Computed values

## Cd4Zn3SeTe6 (R3m), neutral Te vacancy (site 4 of 6), periodic cell with 42 atoms
r²SCAN+D4 results
calculated widest gap near the Fermi level: 0.888 eV
calculated gap between filled and empty levels: 0.888 eV